DFT results

The etch step (*O)Si(OH)3 + H2O(g) + NH3(g) → *OH + NH3(g) + Si(OH)4(g) (H2O breaking the last Si-O back bond, with NH3 as the proton's relay; once the site has reacted with 2 H2O) on α-cristobalite SiO₂(101) at a single-silanol coverage of 4.9 groups/nm² (supercell cross-section 1.63 nm²) was studied in r2SCAN+rVV10, where its calculated Eg of the thin slab before reaction, surface states included equals 6.64 eV and its calculated Eg (thin slab with surface states, after the step, any gaseous product desorbed) equals 6.68 eV.
The etch step (*Si)GeCl3 → *SiCl + GeCl2(g) (GeCl2 leaving) on Si(111), with one H on each top Si atom (1.15 nm² cell) was studied in HSE06-D3(BJ)//r2SCAN+rVV10 (remark: its k-points omit Γ, so the gap may be too wide), where its calculated Eg of the thin slab before reaction, surface states included equals 1.85 eV, its highest occupied level of the slab relative to the vacuum level before reaction equals -5.97 eV, its energy of the lowest unoccupied state of the initial slab, referenced to vacuum equals -4.12 eV, its calculated transition-state bandgap of the thin slab with surface states equals 1.71 eV, its calculated Eg (thin slab with surface states, after the step, any gaseous product desorbed) equals 1.85 eV and its highest occupied energy level of the slab relative to vacuum after the reaction step and removal of any gaseous product equals -5.50 eV.
Within HSE06-D3(BJ)//r2SCAN+rVV10, the etch step (*Si)2Si(OH)2 + H2O(g) → (*Si)Si(OH)3 + *SiH (H2O breaking the Si-Si back bond; once the site has reacted with 1 H2O) on (2×1)-reconstructed Si₀.₅Ge₀.₅(100) surface with each dimer atom terminated by one hydrogen atom (central Si, starting bonds to O/O/Si/Si = 1.64/1.65/2.36/2.36 Å, dissociation of the 2.36 Å bond, 1.22 nm² per cell) (remark: its k-points omit Γ, so the gap may be too wide; one random arrangement of the alloy) is found to have a calculated Eg of the thin slab before reaction, surface states included of 2.11 eV, a highest occupied level of the slab relative to the vacuum level before reaction of -5.19 eV, an energy of the lowest unoccupied state of the initial slab, referenced to vacuum of -3.08 eV, a calculated transition-state bandgap of the thin slab with surface states of 1.77 eV and a calculated band gap of the thin slab with adsorbed products, including surface states of 2.20 eV.
Within HSE06-D3(BJ)//r2SCAN+rVV10, the etch step (*N)2SiF2 + HF(g) → (*N)SiF3 + *NH (HF breaking the Si-N back bond, with a neighbouring group of the surface as the proton's relay; once the site has reacted with 1 HF; the site also has a dative bond to *NH) on amorphous Si3N4 with 4.3 NH2 and 4.3 NH per nm² (at the Si that starts bonded to F at 1.64, F at 1.68, N at 1.86, N at 1.96 and N at 1.97 Å, whose 1.86 Å bond breaks, 1.16 nm² cell) (remark: one patch of a glass that a learned potential made; one site of one small amorphous model; the surface is metastable, as it has a lower form) is found to have a calculated Eg of the thin slab before reaction, surface states included of 4.63 eV, a highest occupied level of the slab relative to the vacuum level before reaction of -5.87 eV, an energy of the lowest unoccupied state of the initial slab, referenced to vacuum of -1.24 eV and a calculated transition-state bandgap of the thin slab with surface states of 3.71 eV.
Within HSE06-D3(BJ)//r2SCAN+rVV10, the etch step HF(g) → F (on 1 In) + H (on 1 O) (HF splitting its H-F bond, starting over In and O) on fluorinated bixbyite In2O3(111), with 3.4 bridging F per nm² (1.78 nm² cell) is found to have a calculated Eg of the thin slab before reaction, surface states included of 2.70 eV, a highest occupied level of the slab relative to the vacuum level before reaction of -7.98 eV, an energy of the lowest unoccupied state of the initial slab, referenced to vacuum of -5.27 eV and a calculated band gap of the thin slab with adsorbed products, including surface states of 2.70 eV.
Within HSE06-D3(BJ)//r2SCAN+rVV10, the etch step (*Ge)(*GeH)2GeH + MeOH(g) → (*Ge)(*GeH)2Ge(OCH3) + H2(g) (MeOH replacing H) on hydrogen-terminated germanium (110) with one Ge-H bond per top-layer atom (supercell cross-section 1.36 nm²) (remark: its k-points omit Γ, so the gap may be too wide) is found to have a calculated Eg of the thin slab before reaction, surface states included of 2.47 eV, a highest occupied level of the slab relative to the vacuum level before reaction of -5.15 eV, an energy of the lowest unoccupied state of the initial slab, referenced to vacuum of -2.68 eV, a calculated transition-state bandgap of the thin slab with surface states of 2.38 eV, a calculated Eg (thin slab with surface states, after the step, any gaseous product desorbed) of 2.48 eV and a highest occupied energy level of the slab relative to vacuum after the reaction step and removal of any gaseous product of -5.02 eV.